{"formula": "Ti2ON2", "sg": "#1", "xc": "HSE06", "HSE06 Young's modulus [GPa]": 307, "G_HSE06 [GPa]": 120, "Heyd–Scuseria–Ernzerhof (HSE06) bulk modulus B [GPa]": 238, "longitudinal acoustic impedance ρv_L [MRayl]": 42.2}
{"formula": "Ra2ThO4", "sg": "Pbca", "xc": "HSE06", "HSE06 Young's modulus [GPa]": 88, "modulus of rigidity (G) [GPa]": 33, "K0 [GPa]": 88, "modulus of rigidity for the most compliant shear plane and direction [GPa]": 23.3, "minimum lattice thermal conductivity [W m⁻¹ K⁻¹]": 0.58}
{"formula": "Ra2ZrO4", "sg": "#14", "xc": "HSE06", "HSE06 Young's modulus [GPa]": 57, "modulus of rigidity (G) [GPa]": 22, "K0 [GPa]": 53, "modulus of rigidity for the most compliant shear plane and direction [GPa]": 10.6, "minimum lattice thermal conductivity [W m⁻¹ K⁻¹]": 0.51}